DFT results

At the DFT-PBEsol level, the neutral point defect Tc_{i} in TcKCl3 (Cc) (40-atom supercell, referenced to the pure elements) shows a ΔEf of 3.04 eV.

At the DFT-HSE06 level, the neutral point defect Pd_{Ni} in NiPdGe (P4/nmm) (24-atom supercell, referenced to the pure elements) (remark: doubtful: it includes the strain energy of another functional's geometry) shows a ΔEf of -0.10 eV.

According to r2SCAN+D3(BJ)-ATM, the neutral point defect Vac_{Cu} (site 2 of 4) in Zn2Cu9Ge (P4/mmm) (48-atom supercell, referenced to the pure elements) (remark: doubtful: the cell may not be fully relaxed) has a ΔEf of 0.99 eV.

According to DFT-HSE06, the neutral point defect B_{i} in GaIrZr4 (I422) (24-atom supercell, referenced to the pure elements) (remark: doubtful: it includes the strain energy of another functional's geometry) has a ΔEf of 0.12 eV.

According to PET-OMat-S (machine-learned potential), the neutral point defect C_{i} in SnAlTi2 (P4/mmm) (32-atom supercell, referenced to the pure elements) has a ΔEf of -0.49 eV.

At the DFT-PBEsol level, a neutral Si-on-P antisite in NiSiP2 (P-4m2) (32-atom cell, from the pure elements) shows a ΔEf of 0.99 eV.

At the DFT-PBEsol level, the neutral point defect Vac_{Cu} in SnCu2MgTe4 (P-42m) (32-atom supercell, referenced to the pure elements) shows a ΔEf of 0.51 eV.

According to DFT-HSE06, the neutral point defect Cu_{i} in In6NPAs4 (Pm) (24-atom supercell, referenced to the pure elements) (remark: doubtful: it includes the strain energy of another functional's geometry) has a ΔEf of 0.92 eV.

According to r2SCAN+SOC, a neutral Sc vacancy (site 2 of 2) in Sc3ZrPd12 (P4/mmm) (32-atom cell, from the pure elements) (remark: doubtful: it includes the strain energy of another functional's geometry) has a ΔEf of 5.04 eV.

At the DFT-PBEsol level, a neutral O interstitial in Pb4Sn3Te7 (P-1) (28-atom cell, from the pure elements) shows a ΔEf of -0.36 eV.

According to MACE-MPA-0 (machine-learned potential), the neutral point defect Vac_{Pt} (next to 2 Ga, 8 Pt and 2 Y) in GaPt6Y (P4/mmm) (32-atom supercell, referenced to the pure elements) has a ΔEf of 1.27 eV.

According to vdW-DF2, the neutral point defect Mn_{Ti} (next to 12 Mn and 4 Ti) in Mn3Ti (P3m1) (36-atom simulation cell, Mn-rich chemical potentials) (remark: doubtful: it includes the strain energy of another functional's geometry) has a ΔEf of 0.04 eV.